Ni3Al (trinickel aluminide) (space group Pm-3m, No. 221), O at an interstitial site (O(i)), most stable site, O next to 4 Ni and 2 Al by DFT-r2SCAN (remark: run without spin, though r2SCAN would give the crystal moments) -> closest O-Ni contact 1.91 Å, closest O-Al contact 1.91 Å, separation of the oxygen atom from the closest ideal O-neighboring nickel lattice site 1.76 Å